First-principles data

* Si(100)(2×1) with two F atoms per dimer (one on each Si), etch step (*Si)2(*SiF)SiF → the surface without it + SiF2(g) (SiF2 leaving, with its neighbour's F; doped with P; P in place of a subsurface Si, two bonds from the site), 1.18 nm² surface cell: HSE06-D3(BJ)//r2SCAN+rVV10 (remark: for the first to leave a perfect terrace; for very heavy doping, and the dopant's effect is uncertain by about 0.1 eV; its electronic state is in doubt; its k-points omit Γ, so the gap may be too wide) calculated E_g (thin slab with surface states, after the step, any gaseous product desorbed) 0.43 eV, vacuum-aligned highest occupied level of the product slab, free of gaseous products -5.98 eV, slab LUMO energy vs. vacuum after reaction, with any gas-phase product removed -5.55 eV
* OH-terminated α-cristobalite SiO₂(101) with 4.9 OH nm⁻² as single silanols, reaction Ge-O-H* + AlMe3 → Ge-O-AlMe2* + CH4 (next cycle's ligand exchange; following O-H* + GeCl4 → O-GeCl3* + HCl and then O-GeCl3* + H2O → O-GeCl2(OH)* + HCl and then O-GeCl2(OH)* + H2O → O-GeCl(OH)2* + HCl and then O-GeCl(OH)2* + H2O → O-Ge(OH)3* + HCl; the grafted Ge is bonded to one O of the surface), 1.63 nm² supercell: HSE06-D3(BJ)//r2SCAN+rVV10 calculated thin-slab E_g including surface states prior to reaction 7.57 eV, vacuum-referenced highest occupied level of the unreacted slab -9.00 eV, lowest unoccupied orbital energy of the unreacted slab on the vacuum scale -1.44 eV, calculated energy gap of the thin slab including surface states at the reaction's saddle point 5.63 eV, calculated post-reaction bandgap of the thin slab with surface states included and any volatile product desorbed 6.20 eV, E_HOMO (slab, vs. vacuum, after reaction, any gas product removed) -7.64 eV
* β-Si₃N₄(0001) (NH₂: 6.0/nm², NH: 6.0/nm²), reaction N-H* + Ge(OMe)4 → N-Ge(OMe)3* + MeOH (first ligand exchange), 1.50 nm² supercell: HSE06-D3(BJ)//r2SCAN+rVV10 calculated thin-slab E_g including surface states prior to reaction 4.14 eV, vacuum-referenced highest occupied level of the unreacted slab -4.87 eV, lowest unoccupied orbital energy of the unreacted slab on the vacuum scale -0.73 eV, calculated energy gap of the thin slab including surface states at the reaction's saddle point 4.28 eV, calculated post-reaction bandgap of the thin slab with surface states included and any volatile product desorbed 4.15 eV, E_HOMO (slab, vs. vacuum, after reaction, any gas product removed) -4.87 eV
* bare monoclinic ZrO₂(1̄11), reaction Ti(OiPr)4 → Ti(OiPr)3* + OiPr* (dissociative adsorption), 1.33 nm² supercell: r2SCAN+rVV10 calculated thin-slab E_g including surface states prior to reaction 4.16 eV, calculated electronic gap of the thin slab model with its surface states after reaction and before any product desorbs 3.16 eV
* Si0.5Ge0.5(100)-(2×1), with one Cl on each dimer atom, etch step H(g) → H (on the site's neighbour Si), with none of the surface's bonds parted (the first reaction of H• near the Si-Si back bond of (*Si)2SiCl2; once the site has reacted with 1 Cl2), near the site: one Si that starts bonded to Si at 2.33, Si at 2.35, Si at 2.35 and Ge at 2.41 Å, 1.22 nm² cell: r2SCAN+rVV10 (remark: includes the strain of a crowded layer; its k-points omit Γ, so the gap may be too wide; one random arrangement of the alloy; the saddle may be that of another motion) calculated E_gap (thin slab, incl. surface states, TS) 1.44 eV
* hydroxylated α-Al2O3(1-102), with 4.1 terminal OH and 4.1 bridging OH per nm², etch step HCl(g) → Cl (on 1 Al) + H (on 1 OH) (HCl splitting its H-Cl bond, starting over Al and O), 1.22 nm² cell: HSE06-D3(BJ)//r2SCAN+rVV10 calculated E_g of the thin slab before reaction, surface states included 6.15 eV, vacuum-aligned HOMO level of the starting slab -7.38 eV, slab conduction band minimum (CBM) including surface states, relative to vacuum, before reaction -1.23 eV, calculated post-reaction thin-slab bandgap (products adsorbed, surface states included) 6.04 eV